Calculations on ZrRuNiZn (space group Pmmm) with PET-OMat-S (machine-learned potential) yield an E_f of -0.41 eV atom⁻¹.
Calculations on ordered Cd0.2Zn0.8S (space group R3m) with r²SCAN+D4 (remark: doubtful: it includes the strain energy of another functional's geometry) yield an E_f of -0.98 eV atom⁻¹.
Calculations on Ca2Co4B4ON (space group Cmmm) with DFT-PBEsol yield an E_f of -0.87 eV atom⁻¹.
Calculations on CaZnGe (space group P4/nmm) with DFT-r2SCAN yield an E_f of -0.57 eV atom⁻¹.
Calculations on HfTi2Cr (space group Immm) with MACE-MPA-0 (machine-learned potential) yield an E_f of 0.03 eV atom⁻¹.
With DFT-r2SCAN, we obtain for AlB2P2Sb (space group P3m1) an E_f of -0.07 eV atom⁻¹.
Calculations on Sr2Hg4AlInSi2 (space group C2) with DFT (LDA) (remark: doubtful: it includes the strain energy of another functional's geometry) yield an E_f of -0.35 eV atom⁻¹.
Calculations on GaInSSe (space group R3m) with PET-OMat-S (machine-learned potential) yield an E_f of -0.38 eV atom⁻¹.
Calculations on YZn2Al (space group Amm2) with DFT-PBEsol yield an E_f of -0.40 eV atom⁻¹.
Calculations on Ca2La2Ir (space group P4/mmm) with DFT-PBEsol yield an E_f of -0.28 eV atom⁻¹.
With DFT-PBEsol, we obtain for TaPd6Al (space group P4/mmm) an E_f of -0.63 eV atom⁻¹.
With SCAN, we obtain for Ag2HgGeTe4 (space group I-4) (remark: doubtful: it includes the strain energy of another functional's geometry) an E_f of -0.10 eV atom⁻¹.
With SevenNet-0 (machine-learned potential), we obtain for HfGeO4 (space group Cmmm) an E_f of -2.56 eV atom⁻¹.
Calculations on SrTa2O6 (space group P4/mmm) with SevenNet-l3i5 (machine-learned potential) yield an E_f of -3.00 eV atom⁻¹.
Calculations on Ca6Se3S2 (space group C2/m) with MS0 yield an E_f of -2.00 eV atom⁻¹.
Calculations on orthorhombic Bi2Se3 (space group Pnma) with r²SCAN+D3(BJ) yield an E_f of -0.43 eV atom⁻¹. As measured, Bi2Se3 (R-3m) has a formation enthalpy of -139.95 kJ/mol.
Calculations on ScZn2Al (space group P4/mmm) with DFT-PBEsol yield an E_f of -0.35 eV atom⁻¹.
Calculations on TaZnNi (space group P63/mmc) with DFT-PBEsol yield an E_f of -0.17 eV atom⁻¹.
With optPBE-vdW, we obtain for Mg2YAg (space group F-43m) an E_f of -0.20 eV atom⁻¹.
With DFT-r2SCAN, we obtain for Zr3PdAl3Ge2 (space group P-62m) an E_f of -0.74 eV atom⁻¹.
Calculations on CsInCdBr6 (space group P312) with LAK (remark: doubtful: it includes the strain energy of another functional's geometry) yield an E_f of -1.46 eV atom⁻¹.
With DFT-r2SCAN, we obtain for IrSbAs (space group P21/c) an E_f of -0.54 eV atom⁻¹.
Calculations on MgLiCuZn (space group F-43m) with WC yield an E_f of -0.05 eV atom⁻¹.
Calculations on Cs5CuSbAs (space group R3m) with DFT-PBEsol yield an E_f of -0.34 eV atom⁻¹.